DFT results

compound & symmetry & functional & result \\
\hline
ZnRhTeO6 & P-31c & r²SCAN & elastic constant (C15) -16.4 GPa \\
Ta2Te & C2/m & r²SCAN & elastic constant (C46) -2.1 GPa \\
AgZn6In & Pmm2 & r²SCAN & elastic constant (C55) 13.3 GPa \\
YVO3 & P2_1/c & r²SCAN+U & elastic constant (C46) 2.2 GPa \\